| Formula | Symmetry | System | Method | Remark | Result | experiment |
|---|---|---|---|---|---|---|
| hexagonal CsHgSb | #187 | - | optB86b-vdW | - | net magnetization 0.0 μB per atom | - |
| hexagonal HfN | #194 | - | r²SCAN+rVV10 | - | formation energy per atom -2.0 eV/atom | HfN (Fm-3m): formation enthalpy = -369.3 kJ/mol (298 K) |
| hexagonal ZrBr2 | #194 | - | r²SCAN+rVV10 | - | cell volume per atom 25 Å³/atom | - |
| rock salt PbSe | - | - | r²SCAN+rVV10 | - | m_e* 0.17 mₑ | electron mass = 0.3 m_e (NaCl type, 300 K, density-of-states) |
| hexagonal LaMgIn | #189 | - | r²SCAN | - | formation energy per atom -0.5 eV/atom | - |
| KLi2Pd3 | P6/mmm | - | r²SCAN | - | net magnetization 0.0 μB per atom | - |
| trigonal BaYbNi2P2 | #164 | - | r²SCAN | - | cell volume per atom 19 Å³/atom | - |
| tetragonal BiThTe | #139 | - | PBEsol | - | formation energy per atom -0.9 eV/atom | - |
| rhombohedral Mg2PCl | #166 | - | r²SCAN | - | formation energy per atom -1.2 eV/atom | - |
| NiSiF6 | R-3 | - | r²SCAN+U | - | calculated density 3.86 g/cm³; formation energy with respect to competing phases -25 meV per atom | - |
| TlPbTe2Cl2 | P4mm | wavelength: 1550, thickness: 10 | r²SCAN, for the best-conducting or the mean polarisation | - | energy of the first plasmon for the polarisation of highest conductivity or averaged over polarisations 2.44 eV | - |
| orthorhombic Ho2Mg | #63 | - | r²SCAN | 4f levels left out | theoretical energy band gap 0.0 eV | - |